ordered Zr0.5Ti0.5N [R-3m] by PBEsol => shear elastic modulus 171 GPa, E 425 GPa
ZnGa2Ge2Te2S [P-3m1] by r2SCAN+rVV10 => shear elastic modulus 22 GPa, E 54 GPa
K2BaV2(PO4)4 [C2/m] by r2SCAN+U => shear elastic modulus 32 GPa, E 80 GPa
Th4O7 [Fd-3m] by r2SCAN+rVV10 => shear elastic modulus 85 GPa, E 221 GPa
Ag2Hg2SiSe3S2 [C2] by r2SCAN => shear elastic modulus 14 GPa, E 37 GPa
LiMnP3O9 [P212121] by r2SCAN+U => shear elastic modulus 39 GPa, E 100 GPa
Cr8PaTiSn7As7O48 [C2] by r2SCAN+U => shear elastic modulus 113 GPa, E 290 GPa
Mg3Si4O10(O2) [P-1] by r2SCAN+rVV10 => shear elastic modulus 33 GPa, E 85 GPa
Ta3Ni4Pt2 [Immm] by r2SCAN => shear elastic modulus 82 GPa, E 221 GPa
TiGeSi [Cmcm] by r2SCAN => shear elastic modulus 95 GPa, E 227 GPa
BeP2 [C2/c] by r2SCAN+rVV10 => shear elastic modulus 78 GPa, E 184 GPa
Co8(IO3F)(SO4)7 [Cm] by r2SCAN+U => shear elastic modulus 32 GPa, E 84 GPa